First-principles data

1. thermal atomic layer deposition of Mo on Mo(321) from Mo(C$_6$H$_6$)$_2$ and O$_3$, with Mo(C$_6$H$_6$)$_2$ dosed first, doses: 10 Pa for 2 s then 100 Pa for 10 s, with 5 s purges: a mean-field microkinetic model on r²SCAN+rVV10//rev-vdW-DF2 (worse than guessing on published processes) (remark: this model missed its lab check; every site acts as a step edge in the model; the precursor already loosens a ligand as it lands; the model has no sink for the precursor's carbon, so any that stays limits growth; saturation is unsure, as dense layers rebuild the surface; no growth of Mo, with solid MoO2 favoured; that may be false, as this functional puts deposition too far uphill; the lack of growth may be false, as a ligand can't leave in the model) net growth per cycle (GPC) of Mo at 100 °C 0.00 atoms/nm², net growth per cycle (GPC) of Mo at 200 °C 0.00 atoms/nm², net growth per cycle (GPC) of Mo at 300 °C 0.00 atoms/nm², net growth per cycle (GPC) of Mo at 400 °C 0.00 atoms/nm²